Computed values

r2SCAN meta-GGA gives Ti3Nb [Pmmn] a lattice constant a of 4.714 Å, a length of lattice vector b of 5.623 Å, a c-axis lattice parameter of 5.261 Å, a density of 5.632 g cm⁻³, a nearest-neighbor distance averaged over all atoms of 2.760 Å and an average distance from Nb to its 12 nearest neighbors of 2.925 Å.
r2SCAN meta-GGA gives Zr2MnZn [P4/mmm] a computed band gap of 0.00 eV.